DFT results

| Crystal | Symmetry | Theory | Result | expt. |
|---|---|---|---|---|
| Sc5Ru6Sn | P-3m1 | DFT-r2SCAN | density 8.08 g/cm3; energy above the convex hull of competing phases 2 meV atom⁻¹; cohesive energy per atom 5.64 eV per atom; DOS at the Fermi level 0.61 per eV per atom | - |
| CrOF | Pmmn | DFT-r2SCAN | density 4.34 g/cm3; energy above the convex hull of competing phases 42 meV atom⁻¹; cohesive energy per atom 5.09 eV per atom | - |
| Be4Cd3P16ReSn8 | I-4 | DFT-r2SCAN | density 4.68 g/cm3; energy above the convex hull of competing phases 106 meV atom⁻¹; cohesive energy per atom 3.47 eV per atom; DOS at the Fermi level 0.23 per eV per atom | - |
| Ag2GeS3SeZn | Cm | r2SCAN+rVV10 | density 5.03 g/cm3; energy above the convex hull of competing phases 37 meV atom⁻¹; cohesive energy per atom 3.42 eV per atom | - |
| La9Ni5O19 | Imma | DFT-r2SCAN | density 7.06 g/cm3; energy above the convex hull of competing phases 1 meV atom⁻¹; cohesive energy per atom 6.31 eV per atom; DOS at the Fermi level 0.10 per eV per atom | - |
| O16P3SSb4 | Cm | vdW-DF-cx | density 4.18 g/cm3; energy above the convex hull of competing phases 78 meV atom⁻¹ | - |
| B2Mo3 | P4/mbm | DFT-r2SCAN | density 9.05 g/cm3; energy above the convex hull of competing phases 21 meV atom⁻¹; cohesive energy per atom 6.25 eV per atom; DOS at the Fermi level 0.47 per eV per atom | density = 9.08 g/cm³ (X-ray density from lattice constants) |
| Cu6Mn9O20 | Cm | r2SCAN+U | density 5.40 g/cm3; energy above the convex hull of competing phases 25 meV atom⁻¹ | - |